When Zn_{In} in Al2In2N7Sc3 [R-3m] (25% Zn) is calculated with GGA-PBEsol, the net spin moment of the cell is 0.926 μB and the largest spin moment on one atom is 0.300 μB.
When Zr_{Ba} (4-fold site) in palmierite-type Ba3Nb2O8 (1 in 6) is calculated with EV93 (remark: doubtful), the net spin moment of the cell is 2.01 μB.
When Ni_{Sc} (site 1 of 2) in O6ScY3 [R-3] (1 in 4) is calculated with GGA-PBEsol, the net spin moment of the cell is 1 μB and the largest spin moment on one atom is 0.752 μB.
When a neutral Cl interstitial in CsPbBiCl6 [P312] (27-atom cell) is calculated with r²SCAN, the net spin moment of the cell is 1 μB and the largest spin moment on one atom is 0.197 μB.
When neutral Va_{La} in CrLa2O6Zn [R-3] (40-atom cell) is calculated with GGA-PBEsol, the net spin moment of the cell is 5 μB and the largest spin moment on one atom is 1.266 μB.
We ran r2SCAN-L on neutral Ge_{Mn} in post-perovskite manganese metagermanate (30-atom cell) (remark: not the ground state) and found that its net spin moment of the cell is 25 μB and its largest spin moment on one atom is 4.531 μB.
We ran r²SCAN on Nb_{Hg} in metacinnabar (mercuric sulfide) (1 in 16) (remark: doubtful: the moment doesn't fit the electron count, so bands are partly filled on this k-mesh) and found that its net spin moment of the cell is 1.963 μB and its largest spin moment on one atom is 1.100 μB.
When Be_{Ga} in β-gallium(II) selenide [P6_3/mmc] (6.25% Be) is calculated with r2SCAN50 (remark: doubtful), the net spin moment of the cell is 0.500 μB and the largest spin moment on one atom is 0.101 μB.
When Hf substituting for La in MgLa2SnO6 [R-3] (1 in 6) is calculated with r²SCAN, the net spin moment of the cell is 1 μB and the largest spin moment on one atom is 0.319 μB.
When Br_{Fe} (site 2 of 2) in beta-iron disilicide (1 in 16) is calculated with MVS, the net spin moment of the cell is 1.01 μB and the largest spin moment on one atom is 0.538 μB.
When Sc_{Ge} in germanium diselenide [I-42d] (1 in 10) is calculated with SCAN+rVV10, the net spin moment of the cell is 0.926 μB and the largest spin moment on one atom is 0.067 μB.
We ran r²SCAN on Ti_{La} in A-lanthana (1 in 18) and found that its net spin moment of the cell is 1 μB.
When Mn substituting for Ir in NaMgIrH6 [F-43m] (1 in 4) is calculated with GGA-PBEsol, the net spin moment of the cell is 2 μB and the largest spin moment on one atom is 1.989 μB.
When neutral Va_{Zn} (site 1 of 2) in ordered Cd0.4Hg0.2Zn0.4S [Cm] (30-atom cell) is calculated with PBEsol+D3 (remark: doubtful: the moment doesn't fit the electron count, so bands are partly filled on this k-mesh), the net spin moment of the cell is 0.617 μB and the largest spin moment on one atom is 0.114 μB.
When Ga_{Ge} (site 2 of 2) in ordered GeZr0.5Ti0.5O3 [R3m] (1 in 6) is calculated with GGA-PBEsol (remark: doubtful: two programs disagree under PBEsol), the net spin moment of the cell is 0.125 μB and the largest spin moment on one atom is 0.019 μB.
We ran r²SCAN on Pt_{Fe} (site 2 of 4) in Fe4MnNi4Pd [P4mm] (25% Pt) (remark: doubtful) and found that its net spin moment of the cell is 16.64 μB.